Computed values

When Mn3Ge (D0_22, I4/mmm) is measured, the saturation moment per atom is 0.23 μB (298 K, composition Mn3.4Ge). We ran r²SCAN on L12 Mn$_{3}$Ge and found that its magnetic moment is 0.0 μB/atom.

We ran PBE on Li7CuO2(O2)4 in C2/m and found that its magnetic moment is 0.0 μB/atom.

We ran r²SCAN on Lu$_{3}$LiO$_{5}$ in P-1 and found that its magnetic moment is 0.0 μB/atom.

When Mn$_{2}$CoF$_{6}$ in C2/m is calculated with r2SCAN+U, the magnetic moment is 0.0 μB/atom.

When Al$_{2}$CuMg in Cmcm is calculated with PBE, the magnetic moment is 0.0 μB/atom.

When V$_{2}$BO$_{6}$C in R32 is calculated with PBE, the magnetic moment is 0.5 μB/atom.

We ran r2SCAN+rVV10 on Cs$_{2}$Se (cesium selenide) in Fdd2 and found that its magnetic moment is 0.0 μB/atom.

We ran r²SCAN on NpOS in P4/nmm and found that its magnetic moment is 1.0 μB/atom.

We ran r²SCAN on Mn$_{2}$NbSb$_{3}$ in P6$_{3}$/mcm and found that its magnetic moment is 1.4 μB/atom.

When Ir$_{3}$FeY$_{2}$ in P6$_{3}$/mmc is calculated with r²SCAN, the magnetic moment is 0.0 μB/atom.

We ran PBE on Al4O3(AsO4)2 in P-1 and found that its magnetic moment is 0.0 μB/atom.

We ran r²SCAN on Be$_{4}$FeTi in P-6m2 and found that its magnetic moment is 0.0 μB/atom.

We ran r²SCAN on RbPdF3 in Pm-3m and found that its magnetic moment is 0.0 μB/atom.

When Pb$_{4}$Ba$_{5}$Ra$_{3}$ in Pm is calculated with r2SCAN+rVV10, the magnetic moment is 0.0 μB/atom.

When AuCoF$_{8}$ in C2/m is calculated with r2SCAN+U, the magnetic moment is 0.0 μB/atom.

We ran HSE06 on Mg$_{2}$Li$_{5}$Ge in P4/mmm and found that its magnetic moment is 0.0 μB/atom.

When Co2(OH)3Cl in R-3m is calculated with r²SCAN, the magnetic moment is 0.3 μB/atom.

We ran r2SCAN+U on spinel cobalt orthotitanate in Fd-3m and found that its magnetic moment is 0.9 μB/atom.

When Cu2GeSe3 in P1 is calculated with r²SCAN, the magnetic moment is 0.0 μB/atom.

When Pb$_{2}$SiO$_{4}$ (lead orthosilicate) in P2$_{1}$ is calculated with PBE, the magnetic moment is 0.0 μB/atom.

When WNiHg$_{2}$O$_{6}$ in R3 is calculated with r2SCAN+U, the magnetic moment is 0.1 μB/atom.

We ran r2SCAN+rVV10 on FeCuI$_{3}$ in C222$_{1}$ and found that its magnetic moment is 0.0 μB/atom.

When SrSeO$_{3}$ (strontium selenite) in P2$_{1}$3 is calculated with PBE, the magnetic moment is 0.0 μB/atom.

We ran r²SCAN on AlCu$_{2}$ZrY in P4$_{2}$/mnm and found that its magnetic moment is 0.0 μB/atom.

We ran r²SCAN on Be$_{5}$K$_{2}$H$_{12}$ in C2 and found that its magnetic moment is 0.0 μB/atom.

We ran r²SCAN on Ta2WMo3P2 in Fmm2 and found that its magnetic moment is 0.0 μB/atom.

When RuScMg$_{2}$O$_{6}$ in P-1 is calculated with r²SCAN, the magnetic moment is 0.0 μB/atom.

When Fe3Ir2 in P-3m1 is calculated with r²SCAN, the magnetic moment is 0.6 μB/atom.

When AgYCaS$_{3}$ in C2/m is calculated with r2SCAN+rVV10, the magnetic moment is 0.0 μB/atom.

We ran r²SCAN on OsCrCu$_{2}$O$_{6}$ in R3 (remark: the magnetic order is undecided) and found that its magnetic moment is 0.2 μB/atom.

We ran r²SCAN on AlMg$_{3}$Y$_{3}$Si$_{2}$ in P-62m and found that its magnetic moment is 0.0 μB/atom.

We ran r²SCAN on La3Au4Sn4 in Immm and found that its magnetic moment is 0.0 μB/atom.